Computed values

gas-phase reaction InMeCl2 → InCl2 + Me by a collision-limit estimate on ωB97M(2)//PBE0-D3(BJ) (remark: not checked against measurements) => log₁₀ of the upper-bound high-pressure-limit rate coefficient in s⁻¹ at 200 °C -11.5, log₁₀ of the upper-bound high-pressure-limit rate coefficient in s⁻¹ at 300 °C -6.3, log₁₀ of the upper-bound high-pressure-limit rate coefficient in s⁻¹ at 400 °C -2.6
gas-phase reaction Sn(NMe2)(OH)3 → Sn(NMe2)(OH)2 + OH by a collision-limit estimate on ωB97M(2)//PBE0-D3(BJ) (remark: not checked against measurements) => log₁₀ of the upper-bound high-pressure-limit rate coefficient in s⁻¹ at 200 °C -22.3, log₁₀ of the upper-bound high-pressure-limit rate coefficient in s⁻¹ at 300 °C -15.2, log₁₀ of the upper-bound high-pressure-limit rate coefficient in s⁻¹ at 400 °C -10.3
gas-phase reaction SnCl4(NHMe2) → SnCl4 + HNMe2 by a collision-limit estimate on ωB97M(2)//PBE0-D3(BJ) (remark: not checked against measurements) => log₁₀ of the upper-bound high-pressure-limit rate coefficient in s⁻¹ at 200 °C 9.3, log₁₀ of the upper-bound high-pressure-limit rate coefficient in s⁻¹ at 300 °C 10.8, log₁₀ of the upper-bound high-pressure-limit rate coefficient in s⁻¹ at 400 °C 11.9
the gas-phase reaction YPhCl2 → YCl2 + Ph by a collision-limit estimate on r2SCAN-D4//PBE0-D3(BJ) (remark: not checked against measurements) => log₁₀ of the upper-bound high-pressure-limit rate coefficient in s⁻¹ at 200 °C -16.2, log₁₀ of the upper-bound high-pressure-limit rate coefficient in s⁻¹ at 300 °C -10.1, log₁₀ of the upper-bound high-pressure-limit rate coefficient in s⁻¹ at 400 °C -5.9
the gas-phase reaction SiBr(NMe2)3 → SiBr(NMe2)2 + NMe2 by a collision-limit estimate on r2SCAN-D4//PBE0-D3(BJ) (remark: not checked against measurements) => log₁₀ of the upper-bound high-pressure-limit rate coefficient in s⁻¹ at 200 °C -20.3, log₁₀ of the upper-bound high-pressure-limit rate coefficient in s⁻¹ at 300 °C -13.3, log₁₀ of the upper-bound high-pressure-limit rate coefficient in s⁻¹ at 400 °C -8.3
gas-phase reaction YCp2Et → YCp2 + Et by a collision-limit estimate on ωB97M(2)//PBE0-D3(BJ) (remark: not checked against measurements) => log₁₀ of the upper-bound high-pressure-limit rate coefficient in s⁻¹ at 200 °C -10.8, log₁₀ of the upper-bound high-pressure-limit rate coefficient in s⁻¹ at 300 °C -5.5, log₁₀ of the upper-bound high-pressure-limit rate coefficient in s⁻¹ at 400 °C -1.8
gas-phase reaction Ru(guan)2 → Ru(guan) + guan, guan: N,N'-diisopropyl-2-dimethylamidoguanidinato by a collision-limit estimate on PBE0-D3(BJ) (remark: not checked against measurements; a ground state's spin is unsure) => log₁₀ of the upper-bound high-pressure-limit rate coefficient in s⁻¹ at 200 °C -26.2, log₁₀ of the upper-bound high-pressure-limit rate coefficient in s⁻¹ at 300 °C -17.8, log₁₀ of the upper-bound high-pressure-limit rate coefficient in s⁻¹ at 400 °C -11.9
the gas-phase reaction YCl3(NMe3) → YCl3 + NMe3 by a collision-limit estimate on ωB97M-V//PBE0-D3(BJ) (remark: not checked against measurements) => log₁₀ of the upper-bound high-pressure-limit rate coefficient in s⁻¹ at 200 °C 0.0, log₁₀ of the upper-bound high-pressure-limit rate coefficient in s⁻¹ at 300 °C 3.2, log₁₀ of the upper-bound high-pressure-limit rate coefficient in s⁻¹ at 400 °C 5.5
the gas-phase reaction SeMe(nPr) → SeMe + nPr by a collision-limit estimate on ωB97M(2)//PBE0-D3(BJ) (remark: not checked against measurements) => log₁₀ of the upper-bound high-pressure-limit rate coefficient in s⁻¹ at 200 °C -10.1, log₁₀ of the upper-bound high-pressure-limit rate coefficient in s⁻¹ at 300 °C -5.0, log₁₀ of the upper-bound high-pressure-limit rate coefficient in s⁻¹ at 400 °C -1.4
gas-phase reaction GaCl2(NH2) → GaCl2 + NH2 by a collision-limit estimate on r2SCAN-D4//PBE0-D3(BJ) (remark: not checked against measurements) => log₁₀ of the upper-bound high-pressure-limit rate coefficient in s⁻¹ at 200 °C -19.4, log₁₀ of the upper-bound high-pressure-limit rate coefficient in s⁻¹ at 300 °C -12.9, log₁₀ of the upper-bound high-pressure-limit rate coefficient in s⁻¹ at 400 °C -8.3
the gas-phase reaction IrCl(CO)2 → IrCl(CO) + CO by a collision-limit estimate on CCSD(T)//PBE0-D3(BJ) (remark: not checked against measurements; spin-orbit coupling is treated only roughly) => log₁₀ of the upper-bound high-pressure-limit rate coefficient in s⁻¹ at 200 °C -10.7, log₁₀ of the upper-bound high-pressure-limit rate coefficient in s⁻¹ at 300 °C -5.8, log₁₀ of the upper-bound high-pressure-limit rate coefficient in s⁻¹ at 400 °C -2.3
gas-phase reaction LaCl3(NHMe2) → LaCl3 + HNMe2 by a collision-limit estimate on r2SCAN-D4//PBE0-D3(BJ) (remark: not checked against measurements) => log₁₀ of the upper-bound high-pressure-limit rate coefficient in s⁻¹ at 200 °C 4.2, log₁₀ of the upper-bound high-pressure-limit rate coefficient in s⁻¹ at 300 °C 6.7, log₁₀ of the upper-bound high-pressure-limit rate coefficient in s⁻¹ at 400 °C 8.4